## glassy InGaZnO4, O atom (bonded to 1 In, 1 Ga and 1 Zn; 2.77 Å from the defect) at an O vacancy (charge +2; the missing O was bonded to 2 In and 1 Ga; nearest metals Ga at 2.4 Å, In at 2.5 Å, In at 2.5 Å, Ga at 3.0 Å and Zn at 3.1 Å)
HSE06 on r2SCAN geometries results
remark: such values missed their lab check; a learned potential made the glass
¹⁷O quadrupole coupling constant (C_Q): -4.14 MHz